First-principles data

orthorhombic Al1 K3 Sb2 (Ibam) by r2SCAN+rVV10 -> Al–Sb nearest-neighbor distance 2.75 angstrom, K–Sb nearest-neighbor distance 3.44 angstrom
orthorhombic Mg2 Pd3 Zn3 (Pmmm) by DFT-r2SCAN -> unscreened plasma energy of the conduction electrons 7.22 eV, minimum unscreened plasma energy over polarizations 6.59 eV, lowest plasmon energy 9.94 eV, localised surface plasmon Q factor (−ε_1/ε_2) for 633 nm light 2.3, opaque-surface solar absorptance α_sol 23 %, daylight transmittance of a 10 nm film 51 %